First-principles data

Compound & Symmetry & Method & Result \\
\hline
Rb3PmEr2S6 & C2/m & r²SCAN+rVV10 & VB1–VB2 splitting 0.00 eV \\
Au$_2$CaIn$_3$ & Pmc2$_1$ & r2SCAN meta-GGA & average volume per atom 23.0 Å3/atom \\
CF$_2$MnO$_3$Ra & P6$_3$/m & r²SCAN+U & E above hull 0.0 meV per atom; crystal density 5.79 g cm⁻³; formation energy with SOC -2.704 eV per atom \\
Ag$_3$Pd$_{12}$Sb & P4/mmm & r2SCAN meta-GGA & E$_{form}$ -0.12 eV per atom \\
monoclinic C12H14AgN7O3 & C2/c, #15 & r²SCAN with spin–orbit coupling & energy separation of the spin-split valence bands 0.00 meV; VB spin-splitting coefficient α 0.00 eV Å; conduction-band spin splitting 0.00 meV; spin-splitting parameter α of the conduction band 0.00 eV Å \\
C$_{10}$H$_{28}$Cl$_4$P$_4$Si & P$\bar{1}$ & r²SCAN+rVV10 shifted to the HSE06 gap & principal refractive index at 589 nm (29° from b) 1.73; 589 nm refractive index along an indicatrix axis inclined at 32° to a 1.76; n (λ = 589 nm, E at 29° to c) 1.78 \\
Al$_3$AuNi$_2$ & P4/mmm & r2SCAN meta-GGA & Ni 3d partial density of states at the Fermi level per eV per Ni atom 0.36; Au 5d partial density of states at the Fermi level per eV per Au atom 0.066; Al 3p partial density of states at the Fermi level per eV per Al atom 0.22 \\
BrCl$_5$HfRb$_2$ & I4mm & r²SCAN+rVV10 shifted to the HSE06 gap & refractive index extrapolated to infinite wavelength 1.78; high-frequency relative permittivity 3.17; refractive index n (λ = 589 nm) 1.81; birefringence Δn at long wavelengths 0.017; birefringence value (Δn) at λ = 589 nm 0.021; V$_d$ 31 \\
CaSn2Sb2 & R-3m & r²SCAN+rVV10 & average net Bader charge per Ca atom 1.41 e; average net Bader charge per Sn atom 0.34 e; average net Bader charge per Sb atom -1.05 e \\
La$_6$P$_5$S & C2/m & r²SCAN+rVV10 & interband ε$_2$ at 3 eV 6.2; interband ε$_2$ at 5 eV 7.2 \\
Li$_9$NS$_3$ & Pm$\bar{3}$m & r2SCAN meta-GGA & first-order pressure coefficient of the electronic gap -2.0 meV/GPa; computed bandgap volume deformation potential α$_V$ 0.10 eV; computed volume deformation potential of the minimum direct band gap 0.10 eV; K 50.0 GPa \\
LiPS$_2$Se & C2/m & r2SCAN meta-GGA & electron effective mass m$_n$* (density of states) 1.9 m0; conduction band effective density of states N$_c$ at 300 K 6.6e+19 per cm³; energy offset of the second conduction band from the first 1.01 eV; effective mass (holes) 1.1 m0; m*$_{DOS}$,h 1.5 m0; hole effective density of states (Nv) at 300 K 4.8e+19 per cm³ \\
Al$_2$C$_2$Ta$_3$Ti & P3m1 & r2SCAN meta-GGA & E$_{form}$ -0.67 eV per atom \\
C$_4$H$_{14}$Br$_4$N$_2$Pb & P$\bar{1}$ & r²SCAN+rVV10 shifted to the HSE06 gap & index of refraction at 589 nm almost perpendicular to the ab-plane 1.92; 589 nm refractive index along an indicatrix axis inclined at 24° to a 1.96; principal refractive index at 589 nm (23° from b) 1.97 \\
melilite-type Eu$_2$MgO$_7$Si$_2$ & - & r2SCAN meta-GGA & shear elastic modulus 46.6 GPa; Young's modulus E 120 GPa; ν 0.29; crystal density 5.00 g cm⁻³; K 95.6 GPa; universal anisotropy factor A$_U$ 0.05 \\
InNS$_2$Th & P4/nmm & r²SCAN shifted to the HSE06 gap & computed absorption onset relative to the band gap 0.58 eV; photon energy hν at the 10 per micron onset of direct absorption 3.21 eV; α$_{direct}$ at λ = 589 nm 3.0 per μm; ideal solar cell efficiency for a 0.5 μm thick absorber with direct absorption only 17.7 % \\